Cu4GaFe3S8 (C2); MACE-MPA-0 (machine-learned potential) (remark: not the ground state); ΔEf: -0.36 eV per atom
Sr5Al6 (P-6m2), Hf incorporated on the Sr sublattice (14-fold site), 1 in every 20 substituted; HISS; density of states N(E) averaged over approximately EF ± 0.4 eV: 0.432 states/eV per atom
SrBi2O6 (P63/mcm), neutral Bi vacancy, periodic cell with 36 atoms; sX-LDA; calculated electronic gap between occupied and empty levels: 0.031 eV; net spin magnetic moment per cell: 5.01 μ_B; largest single-site spin moment (m_max): 0.783 μ_B
LaHfNbN3(100) (P21/m), 11.1 Å thick; vdW-DF-C09; density of states N(E) averaged over approximately EF ± 0.2 eV: 0.395 states/eV per atom
La2Pd4Sn3Ge (C222); DFT-r2SCAN (remark: doubtful: the k-mesh, or the interpolation on it, may be too coarse); cell length a: 6.455 Å; cell parameter along the b axis: 6.506 Å
Ti3Br2Cl4 (P1); rev-vdW-DF2 (remark: doubtful: it relaxed to a cell whose proportions differ from the given one's by over 8%); ΔEf: -1.62 eV per atom
YbAuIn2(001) (Cmcm), 11.3 Å thick; DFT-PBEsol; work function φ: 4.06 eV
V5IrGa2 (I4/mmm); r²SCAN+rVV10 (remark: doubtful: it includes the strain energy of another functional's geometry); ΔEf: -0.25 eV per atom